## a-SiO2 with 1.4 free OH/nm², one impact of a neutral 5 eV Cl atom, at normal incidence, lateral offsets 0.34 Å from O (0.6 Å down from the top) and 1.46 Å from Si (1.2 Å down from the top), surface at 0 K, at F_max on the projectile
r2SCAN molecular dynamics results
remark: the total energy wasn't well conserved; one trajectory, not a mean; a learned potential made the glass
instantaneous projectile kinetic energy: 2.28 eV